When Ag3Rh3Ir6Al4 (Cm) (at 2 GPa) is calculated with r²SCAN+SOC, the density of states within about 0.4 eV of the Fermi level is 0.780 states/eV per atom.